Calculated properties

Compound & Symmetry & Case & Theory & Remark & Result \\
\hline
gas-phase dissociation BH2(OSiMe3) → BH2 + OSiMe3 & - & - & PBE0-D3(BJ)//ωB97X-D3(BJ) & not checked against measurements & bond dissociation energy (BDE) at 0 K 6.36 eV \\
RuSi & Pm$\bar{3}$m, no. 221 & isolated [100] nanowire with a diameter of 0.93 nm, made, wire stoichiometry Ru$_{8}$Si$_{8}$, 16 atoms in the 1D unit cell, temperature 300 K, axial current flow & PBEsol + non-self-consistent spin-orbit coupling on rescaled r2SCAN geometries & not checked against measurements; functionals differ widely on its moments; its moments gain little, and may vanish with more k-points & ballistic conductance at -0.2 eV relative to the Fermi level 7.82 G₀; ballistic conductance at -0.1 eV relative to the Fermi level 8.06 G₀; ballistic conductance at +0.1 eV relative to the Fermi level 5.63 G₀; ballistic conductance at +0.2 eV relative to the Fermi level 6.10 G₀ \\
gaseous CF3CN & - & name: trifluoroacetonitrile & ωB97M-V//ωB97X-D3(BJ) & not checked against measurements & vertical electron detachment energy of the anion 1.25 eV \\
c-In$_{2}$O$_{3}$ & - & fluorine dopant on an oxygen site adjacent to a nitrogen dopant on an oxygen site, charge +1, spin 1/2, about C1 symmetry, nucleus: In with 5 O at 2.09 to 2.21 Å and 1 N at 2.54 Å, 2.54 Å from the atom with the most spin & PBEsol on HSE06 geometries & - & Voronoi spin population of the atom 0.015 electrons \\
P42/mnm SnO$_{2}$ with [As_Sn] = 1.1×10²¹ cm⁻³ (4.17% of Sn sites) & - & periodically doped with neutral impurities, r2SCAN cell parameters from before doping, excluding SOC & TASK on r2SCAN geometries & not checked against measurements & spectral weight retained by the unfolded band at E$_{F}$ 59 %; site-projected band weight on As (Fermi surface) 18 %; fraction of the band on the replaced host atom prior to doping, at the Fermi surface 2.3 % \\
gas-phase reaction TaCl4(NHiPr) → TaHCl4 + HN=CMe2 & - & - & r2SCAN-D4//PBE0-D3(BJ) & not checked against measurements; the saddle lies below the separated products & enthalpy of activation, ΔH‡, at T = 298 K for one step 148.2 kJ/mol \\
clean copper (111) surface & - & reaction Hf(NMe2)4 → C8H23HfN4* + H* (by C-H scission; Hf(NMe2)4 = tetrakis(dimethylamido)hafnium) at a full inhibitor layer of hexafluoroacetylacetone (enol) (bound by Hhfac → C5HO2F6* + ½ H2; 2.7 per nm²), less one molecule per cell,, supercell area 1.48 nm², p$_{gas}$ = 10 Pa & transition-state theory on optB88-vdW//r2SCAN+rVV10 & not checked against measurements; an unconfirmed saddle; the inhibitors move aside, over an unknown barrier; with estimated vibrations & activation energy for reaction out of the adsorbed state from the Arrhenius equation at 250 °C 0.46 eV; log k (base 10, k in s⁻¹) for the surface reaction from the adsorbed state at 250 °C 5.5; log10 of the probability of reaction per gas-surface collision at 250 °C -2.1 \\
bare Ir(111) & - & Sn atom (in C6H18N3Sn; bonded to 3 N, and to Ir of the surface) of reacted Sn(NMe2)4 (split into C6H18N3Sn (on Ir) and C2H6N (on Ir)), coverage 0.98 per nm² & RPBE ΔSCF on r2SCAN+rVV10 geometries & its lab check passed, but had no case like this; its calibration, in a metal, may not carry over; other products may be lower & Sn 3d5/2 XPS peak position on a Fermi-referenced binding-energy scale calibrated with one measured line 485.69 eV \\
WCl$_{6}$ on Si-terminated tetragonal WSi$_{2}$(112) in the presence of preadsorbed tungsten (18.5 × 10¹⁴ atoms/cm²) & - & surface cell area 1.24 nm² & r2SCAN+rVV10//rev-vdW-DF2 & the same calculation in rev-vdW-DF2 missed its lab check on clean surfaces; an adsorbed state may be short-lived; it may split as it lands; the layer is metastable & adsorption energy, with more negative values meaning stronger binding -6.55 eV \\
NH3 adsorbed on Ni/Si-terminated NiSi(010) (axes b < a < c) & - & - & optB88-vdW//rev-vdW-DF2 & the same calculation in rev-vdW-DF2 missed its lab check on binding energies & adsorption Gibbs free energy ΔG$_{ads}$(T, p) at T = 200 °C and p = 10 Pa, harmonic approximation 0.12 eV; adsorption Gibbs free energy ΔG$_{ads}$(T, p) at T = 300 °C and p = 10 Pa, harmonic approximation 0.35 eV; adsorption Gibbs free energy ΔG$_{ads}$(T, p) at T = 400 °C and p = 10 Pa, harmonic approximation 0.58 eV \\
monoclinic ZrO$_{2}$ & P2$_{1}$/c, no. 14 & arsenic dopant on a zirconium site, lowest-energy structure taken separately for each charge & hybrid DFT (HSE06) & not checked against measurements & ΔE$_{form}$ at ε$_{vol}$ = -1.5% (hydrostatic), q = +1, E$_{F}$ at VBM -80 meV; ΔE$_{form}$ at ε$_{vol}$ = +1.5% (hydrostatic), q = +1, E$_{F}$ at VBM 51 meV; E$_{form}$(ε$_{biax}$ = -2%) − E$_{form}$(ε$_{biax}$ = 0), (001) plane, q = +1, E$_{F}$ = E$_{V}$ -623 meV; E$_{form}$(ε$_{biax}$ = +2%) − E$_{form}$(ε$_{biax}$ = 0), (001) plane, q = +1, E$_{F}$ = E$_{V}$ 337 meV; formation energy change ΔE$_{form}$ at the VBM for defect charge +1 (uniaxial stress ∥ [100], -1% strain) -69 meV; formation energy change ΔE$_{form}$ at the VBM for defect charge +1 (uniaxial stress ∥ [100], +1% strain) 68 meV \\
isolated slab of 4 cation layers cleaved from bulk rutile TiO$_{2}$ (P42/mnm) along the (110) plane & - & (2×1) surface cell of 38 Å², 1 H$_{2}$O adsorbed per side & r2SCAN+rVV10 & not checked against measurements; sensitive to the arrangement of H & absolute value of the vacuum-level discontinuity across the film 0.01 eV; ΔIP vs. bare film (bulk VBM reference, mean of both surfaces) -1.12 eV \\